DFT results

MgCa₄Te₂S₃ (space group No. 44)
functional: revTPSS
remark: doubtful: it includes the strain energy of another functional's geometry
energy of mixing from Ca4MgS5 and Ca4MgTe5 in the Immm structure: 74.35 meV/atom

Ca4MgTe4S (space group Immm)
functional: SevenNet-l3i5+D3(BJ) (machine-learned potential)
remark: doubtful: the cell and its end members may not have kept one structure
energy of mixing from Ca4MgS5 and Ca4MgTe5 in the Immm structure: 28.96 meV/atom

MgCa₄Te₃S₂ (space group No. 44)
functional: PBEsol+D3
remark: doubtful: it includes the strain energy of another functional's geometry
energy of mixing from Ca4MgS5 and Ca4MgTe5 in the Immm structure: 59.57 meV/atom